Computed values

Crystal; Symmetry; Case; Method; Remark; Result
baddeleyite-type HfO₂; -; magnesium–carbon defect pair (Mg_Hf–C_O), charge +2, at a 3-fold site of O, C1 symmetry, local vibrational mode: the 3rd highest of 3; r²SCAN; "its lab check passed, but had no case like this; may lie within the host's longitudinal optical band"; isotope shift of the harmonic wavenumber (¹³C in place of ¹²C at the defect's C) -6.9 cm-1
4H-SiC; No. 186; carbon–scandium defect pair (Cᵢ–Sc_Si), 4H polytype, charge -2, Cs symmetry, local vibrational mode: the highest of 3, mainly a stretch of C-C; r²SCAN; -; "isotope shift of the harmonic wavenumber (¹³C in place of ¹²C at the defect's C) -27.3 cm-1; isotope shift of the harmonic wavenumber (¹³C in place of ¹²C at a C 1.38 Å from the defect's C) -27.8 cm-1"
diamond cubic Si; Fd-3m; Ga on Si's site next to interstitial C, charge 0, C2v symmetry, local vibrational mode: the 2nd highest of 2, mainly a stretch of Ga-C; r²SCAN; -; isotope shift of the harmonic wavenumber (¹³C in place of ¹²C at the defect's C) -22.3 cm-1
α-quartz SiO₂; No. 154; carbon–carbon defect pair (C_Si–C_O), charge +2, C1 symmetry, local vibrational mode: the 4th highest of 4, shared by the defect's C and C, in a phonon gap; r²SCAN; its lab check passed, but had no case like this; isotope shift of the harmonic wavenumber (¹³C in place of ¹²C at both of the defect's C) -23.9 cm-1
β-Si₃N₄; -; silicon–germanium defect pair (Si_N–Ge_Si), charge +3, Cs symmetry, local vibrational mode: the 2nd highest of 4, mostly of atoms other than the defect's Si, in a phonon gap; r²SCAN; its lab check passed, but had no case like this; isotope shift of the harmonic wavenumber (³⁰Si in place of ²⁸Si at the defect's Si) -1.1 cm-1
sapphire (Al₂O₃); -; carbon–carbon defect pair (C_O–C_Al), charge -3, C1 symmetry, local vibrational mode: the only one, mainly a stretch of C-C; r²SCAN; its lab check passed, but had no case like this; isotope shift of the harmonic wavenumber (¹³C in place of ¹²C at both of the defect's C) -75.7 cm-1
wurtzite GaN; P63mc; B on Ga's site next to F on N's site, charge +2, Cs symmetry, local vibrational mode: the 5th highest of 9, mostly of atoms other than the defect's B and F, in a phonon gap; r²SCAN; its lab check passed, but had no case like this; isotope shift of the harmonic wavenumber (¹⁵N in place of ¹⁴N at an N 1.53 Å from the defect's B) -8.6 cm-1